Simulation summary

formula  symmetry  theory  ε_elec from r2SCAN
In₂AlAs₃  I4̄m2  DFT (r2SCAN)  10.56
CuTaO₃  R3̄c  DFT (r2SCAN)  8.16
Ba₂AuBi  Fm3̄m  DFT (r2SCAN)  16.85
K₂ZnSe₂  Ibam  DFT (r2SCAN)  3.98
CNSF₅  Pnma  DFT (r2SCAN)  2.01
Cu₂MgSnSe₄  Pmn2₁  DFT (r2SCAN)  9.81
YCuTeS  P21/c  DFT (r2SCAN)  11.59
BaAg₂SiS₄  I222  DFT (r2SCAN)  5.74
CdBeTe₂  Pna2₁  DFT (r2SCAN)  7.27
TlAgSe  Pnma  DFT (r2SCAN)  13.48
BiTaO₄  P1̄  DFT (r2SCAN)  5.57
Cd₅SeS₄  Cmc2₁  DFT (r2SCAN)  5.59
TlBS₂  R3̄m  DFT (r2SCAN)  7.13
LaCuW₂O₈  P1̄  DFT (r2SCAN)  4.68
luzonite-type InGa₃P₄  -  DFT (r2SCAN)  9.53
LaIn₃S₆  P2₁/m  DFT (r2SCAN)  7.57